First-principles data

SiO2 (No. 152), trigonal α-quartz lattice, stretched along [10-10], other strains unconstrained
functional: DFT-r2SCAN
elastic strain energy per atom under a tensile strain of 27.5%: 344.2 meV/atom
elastic strain energy per atom under a tensile strain of 30%: 418.1 meV/atom
elastic strain energy per atom under a tensile strain of 32.5%: 498.5 meV/atom
elastic strain energy per atom under a tensile strain of 35%: 584.7 meV/atom
elastic strain energy per atom under a tensile strain of 37.5%: 676.3 meV/atom
elastic strain energy per atom under a tensile strain of 40%: 772.7 meV/atom

anatase TiO2 (I41/amd), Fe on Ti's site, charge +1, spin 3/2, about D2d symmetry, nucleus: O with 3 Ti at 1.93 to 1.98 Å, 3.87 Å from the atom with the most spin, mean of 8 alike
functional: PBEsol on HSE06 geometries
remark: a lower, rearranged state exists
a_iso(¹⁷O): -0.29 MHz
anisotropic ¹⁷O hyperfine coupling constant b (A∥ = a + 2b): -0.45 MHz
eQV_zz/h at the ¹⁷O nucleus: -0.86 MHz
Voronoi spin population of the atom: 0.008 electrons

zero-bias junction of w-AlN(0001) with Si-terminated NiSi2(111) on both sides, 8 cation layers in the film, NiSi2 (CaF2 prototype) strained to the film's in-plane lattice, sharp-interface monodomain model
functional: LDA on r2SCAN+rVV10 geometries
remark: the same calculation in r2SCAN+rVV10 missed its lab check; the electrode is strained by up to 5.8%; an electrode reconstructed; includes any change in the interface's bonding
Φn(P away from electrode) − Φn(P toward electrode): -0.88 eV

RuO3* → RuO2* + O* on Ru(0001) precovered with 5.9 I/nm², lateral cell area: 1.02 nm²
functional: optB88-vdW//rev-vdW-DF2
remark: the same calculation in rev-vdW-DF2 missed its lab check on clean surfaces' barriers; the saddle has no imaginary mode on a rigid slab; any barrier to entering the layer is left out
transition-state energy relative to the gas-phase reactant: -2.83 eV

dissociative attachment process e + SbH2 → H⁻ + SbH in the gas phase
functional: PBE0-D3(BJ)//ωB97X-D3(BJ)
remark: not checked against measurements
Eth (thermochemical, 0 K): 1.98 eV

aqueous cleavage of the Sb-O bond of Sb(OH)2-OSb(OH)2 (a cluster model of the native oxide of a III-V compound of Sb) by HCl, reactants plus 3 explicit H2O, preformed etchant complex conc. 1 M, associative mechanism
functional: LC-ωPBE-D3(BJ)/SMD//B3LYP-D4
remark: this method missed its lab check
Gibbs free energy of the reactant complex relative to the separated reactants at 25 °C: 1.5 kJ/mol
free-energy difference at 25 °C (first intermediate, an adduct, minus separated reactants): 10.2 kJ/mol
ΔG(separated reactants → TS2) at 25 °C (H transfer): 11.7 kJ/mol
ΔG(IM2) relative to isolated reactants (adduct, T = 25 °C): -6.6 kJ/mol
Gibbs energy ΔG of the post-reactive complex relative to the reactants at infinite separation (25 °C): -2.4 kJ/mol

bare (110) face of RuAl, intact adsorbed HCHO, coverage 1.00 × 10¹⁴ cm⁻²
functional: r2SCAN on r2SCAN+rVV10 geometries
Φ (with adsorbate): 4.60 eV

solid W(C5H5)(CF3)(CO)3 (CF3 has SMILES F[C-](F)F), molecular crystal, space group P1, 1 formula unit per primitive cell, hypothetical packing copied from the Mo analogue
functional: rev-vdW-DF2
⟨W–C⟩: 2.221 Å
min. intermol. F-C dist.: 2.95 Å
min. intermol. F-H dist.: 2.39 Å
min. intermol. O-H dist.: 2.50 Å
min. intermol. W-O dist.: 4.19 Å

Si(100)-(2×1), with one F on each dimer atom, etch step (*Ge)2SiF2 + HF(g) → (*Ge)SiF3 + *GeH (HF breaking the Si-Ge back bond; once the site has reacted with 1 F2; Ge in place of two of the site's Si neighbours), 1.18 nm² cell
functional: r2SCAN+rVV10
ZPE correction to Ea (from the adsorbed state): -0.12 eV
zero-point correction to the apparent activation barrier, measured from the separated reactants: -0.05 eV
ZPE correction to the adsorption energy before reaction: 0.07 eV
zero-point correction to ΔEr, infinitely separated reactants to product: 0.03 eV

Fe-doped wurtzite AlN with Fe on 4.17% of cation sites, stress-free, Al46Fe2N48 SQS supercell, one configuration
functional: DFT-r2SCAN
remark: the same calculation in r2SCAN+rVV10 missed its lab check
ε∞ (E ⊥ c): 4.36
electronic contribution-only relative permittivity ε∞,33, 3 ∥ c: 4.57

a-InGaZnO4 cooled at a rate of 3 × 10¹² K/s, O atom (neighbours Ga at 1.77 Å (which has 4 O), Zn at 1.94 Å (4 O), In at 2.15 Å (5 O); 1.8 Å from the defect) at an O vacancy (charge +2; the missing O was bonded to 1 In, 1 Ga and 1 Zn; nearest metals Ga at 2.2 Å, In at 2.3 Å, Zn at 2.3 Å, Zn at 2.7 Å and Zn at 3.2 Å)
functional: LAK ΔSCF on r2SCAN geometries
remark: not checked against measurements; a learned potential made the glass; without the cell's charged background, about 0.2 eV higher per unit of positive charge
ΔEB(O 1s) with respect to the pristine-film O average: 0.43 eV

amorphous indium gallium zinc oxide with an atomic ratio of In:Ga:Zn = 10:1:1, O atom (neighbours Ga at 2.05 Å (which has 6 O), In at 2.13 Å (6 O), In at 2.15 Å (5 O), In at 2.19 Å (6 O)), melt-quench model no. 3, without defects, 1 eV smearing, energy calibration from the experimental ZnO peak position
functional: r2SCAN with half a core hole
remark: not checked against measurements; a learned potential made the glass
O K-edge absorption cross section at the 1st of 3 peaks: 1.10 Mb
O K-edge absorption cross section at the 2nd of 3 peaks: 0.87 Mb
O K-edge absorption cross section at the 3rd of 3 peaks: 1.01 Mb

N in place of one Si atom 0.6 Å below the Si-terminated hexagonal MoSi2(10-11) surface, off-site relaxation of N
functional: rev-vdW-DF2
remark: this method missed its lab check on pure metals; metastable, as a structure with a displaced host atom lies over 1 eV lower
N-on-Si defect formation energy E_f (chemical potentials: gas-phase NH3 − 3/2 H2 for N, elemental solid for Si): 1.82 eV
impurity segregation energy, E(this site) − E(same site type 4.5 Å deep): -1.70 eV

reaction MoCp(CO)2(NO)* → MoCp(CO)2* + NO* on Mo(110) precovered with 11.4 H per nm², lateral cell area: 1.75 nm²
functional: harmonic transition-state theory on RPBE//rev-vdW-DF2
remark: an adsorbed state may be short-lived; only an estimate, as no saddle converged; may be too fast, as any rise to the separated fragments isn't counted
log₁₀ of the forward rate constant kf (s⁻¹) at 200 °C: 5.8
log₁₀ of the forward rate constant kf (s⁻¹) at 300 °C: 7.1
log₁₀ of the forward rate constant kf (s⁻¹) at 400 °C: 8.0

stack of α-In2Se3-type Ga2Se3 (fourfold side up), α-In2Se3-type Ga2Se3 (fourfold side up) and α-In2Se3-type Ga2Se3 (fourfold side down) (bottom to top) in AcBbA BaCcB CaAbC stacking, bottom-up stacking notation, uppercase anions
functional: r2SCAN+rVV10
remark: not checked against measurements; rough, as the gap is nearly or fully closed
valence-band maximum (VBM) aligned to the vacuum above the slab (at a fraction 0.32 of the Γ→M line): -5.223 eV
layer-resolved VBM weight (layer 1, numbered bottom to top): 100 %
layer-resolved VBM weight (layer 2, numbered bottom to top): 0.00 %
layer-resolved VBM weight (layer 3, numbered bottom to top): 0.00 %
CBM energy at the Γ point referenced to the top-surface vacuum level: -5.111 eV
CBM weight on layer 1 from the bottom: 3 %

α-GaN, Zn(Ga)–O(N) complex, charge 0, atom: Ga with 3 N at 1.92 to 1.93 Å and 1 O at 1.96 Å, 2.0 Å from the defect
functional: PBEsol ΔSCF on r2SCAN geometries
remark: such values missed their lab check, which had only other elements
binding-energy shift of the Ga 2p photoemission peak from its position in the defect-free material: 0.42 eV